Calculated properties

gas-phase reaction LaCl2(OH) → LaCl2 + OH; a collision-limit estimate on ωB97M(2)//PBE0-D3(BJ) (remark: not checked against measurements); log10 of an upper bound on the high-pressure rate constant in s⁻¹ (200 °C): -42.3; log10 of an upper bound on the high-pressure rate constant in s⁻¹ (300 °C): -32.0; log10 of an upper bound on the high-pressure rate constant in s⁻¹ (400 °C): -24.7
gaseous methoxo(methyl)bis(methylcyclopentadienyl)hafnium (Hf(MeCp)2Me(OMe)), C atom (bonded to H, 2 C and Hf; C-C 1.42 Å, C-Hf 2.50 Å; one of 4 alike), molecule in vacuo; RPBE ΔSCF on r2SCAN+rVV10 geometries (remark: its lab check passed, but lacked some of these elements); core-level C 1s binding energy (from the vacuum level, calibrated to one measured line): 289.68 eV; core-level C 1s binding-energy shift (relative to C bonded to 4 H in gaseous CH4): -1.16 eV
CsCl-type InPd, geometry optimized at the r²SCAN level; r2SCAN+SOC; mean Fermi velocity: 11.8 ×10⁵ m/s
Cu(iPr-amd) adsorbed on Al-terminated θ-CuAl2(001), iPr-amd: N,N'-diisopropylacetamidinate; rev-vdW-DF2 (remark: this method missed its lab check on binding energies); harmonic free energy of adsorption at 10 Pa (200 °C): -2.69 eV; harmonic free energy of adsorption at 10 Pa (300 °C): -2.38 eV; harmonic free energy of adsorption at 10 Pa (400 °C): -2.06 eV
aqueous C6H6O7²⁻, singlet, closed by a hydrogen bond from an acidic OH to another of its oxygens, protonated at alcohol O and carboxyl O; ligand, in any protonation state: citrate; ωB97M-V/SMD//B3LYP-D4 with 12 explicit outer waters; mean total intrinsic atomic orbital charge on the outer waters: -0.60 e
reaction Al(CH3CH(CH2)CH3)* + H* → Al* + CH3CH(CH3)CH3* on Al-terminated Al3Ta(110); rev-vdW-DF2; Al-C distance in the transition state (breaking bond): 2.24 Å; C-H distance in the transition state (forming bond): 1.50 Å; magnitude of the transition state's imaginary frequency (rigid slab): 1300 cm-1; zero-point correction to the forward barrier: -0.01 eV
dissociation of adsorbed AlHI2 into adsorbed AlHI and I on the Al/Co-terminated CoAl(110) surface; rev-vdW-DF2 (remark: the barrier may be too low, as DFT didn't follow the whole path); Al-I distance in the transition state (breaking bond): 3.72 Å; magnitude of the transition state's imaginary frequency (rigid slab): 12 cm-1; net Bader charge on the adsorbate in the transition state: 0.12 e; zero-point correction to the forward barrier: -0.01 eV
Ti(OMe)4 adsorbed on bare Rh(111), coverage 1.01 per nm², intact; r2SCAN+rVV10; net Bader charge on the adsorbate: -0.16 e; work function change on adsorption: -1.05 eV
amorphous InGaZnO4 of low density (4.75 g/cm³), O atom (bonded to 2 In and 1 Ga; 2.86 Å from the defect) at an O vacancy (charge 0; the missing O was bonded to 2 In and 1 Ga; nearest metals In at 1.7 Å, Ga at 1.7 Å, In at 1.8 Å, Zn at 3.4 Å and In at 3.8 Å); DFT (r2SCAN) (remark: not checked against measurements; a learned potential made the glass; with the core hole its sign may differ); initial-state O 1s binding-energy shift (relative to its element's mean in the defect-free film): 0.28 eV; initial-state O 1s binding-energy shift (relative to the same atom without the defect): 0.09 eV
gas-phase reaction MoCl5 + Si(NH2)4 → Mo(NHSi(NH2)3)Cl4 + HCl, second reactant: a molecular model of an amino group; surface modeled: silicon nitride; PW6B95-D3(BJ)//ωB97X-D3(BJ) (ωB97X-V for some structures) (remark: not checked against measurements; another of the model's groups binds in the highest saddle, which may lie too low); activation enthalpy at 298 K (from separated reactants, doublet path): -19.1 kJ/mol
4H-SiC, Sc-C pair (Sc_Si–C_i), 4H polytype, charge +1, Cs symmetry, local vibrational mode: the only one, mainly a stretch of C-C; HSE06 at r2SCAN's lattice; harmonic wavenumber: 1833 cm-1
clean TiN(100) slab, F atom (in F5Mo; bonded to Mo, and to Ti of the surface; one of 4 alike) of the adsorbed product of the step MoF6 → MoF5* + F*, θ = 0.86 nm⁻²; PBEsol ΔSCF on r2SCAN+rVV10 geometries (remark: its lab check passed, but had no case like this; the program warned about the relaxation's electronic state; may be in another magnetic state; the product may have lower forms); core-level F 1s binding energy (from the Fermi level, calibrated to one measured line): 684.50 eV
Ti substituting for S in free-standing monolayer 1T-SnS2; r2SCAN+rVV10 (remark: the same atoms are lower as another defect; a lower bound, as the guest's own compounds aren't counted; not checked against measurements); formation energy when neutral (Sn-rich, with Ti from hcp Ti): 1.26 eV; formation energy when neutral (S-rich, with Ti from hcp Ti): 1.95 eV
amorphous indium gallium zinc oxide with an atomic ratio of In:Ga:Zn = 1:3:6, O atom (bonded to 2 Ga and 1 Zn; 3.04 Å from the defect) at an O vacancy holding two H (charge 0; as two H on metals; the missing O was bonded to 1 Ga and 3 Zn; nearest metals Ga at 1.9 Å, Zn at 2.0 Å, Zn at 2.0 Å, Zn at 2.3 Å and Ga at 3.4 Å); DFT (r2SCAN) (remark: such values missed their lab check; a learned potential made the glass); quadrupole coupling C_Q of ¹⁷O: 4.81 MHz; field-gradient asymmetry η: 0.33
baddeleyite-type HfO2, substitutional Mn impurity at the Hf site (MnHf), charge -1, spin 2, about C1 symmetry, nucleus: O with 1 Mn at 1.88 Å and 2 Hf at 2.05 to 2.12 Å, 1.88 Å from the atom with the most spin; hybrid DFT (HSE06); isotropic ¹⁷O hyperfine coupling a: 1.58 MHz; axial ¹⁷O hyperfine coupling b (A∥ = a + 2b): 2.34 MHz; quadrupole coupling eQVzz/h of ¹⁷O: -3.47 MHz; field-gradient asymmetry η: 0.30; net spin on the atom (in its Voronoi cell): 0.004 electrons; net s spin on the atom (in its PAW sphere): -0.001 electrons
Mn_Ni substitution at the Σ3 (111)[1-10] STGB in CsCl-type NiAl, solute coverage 3.52 atoms/nm²; DFT-PBEsol; magnetic moment of the Mn solute: 2.30 μB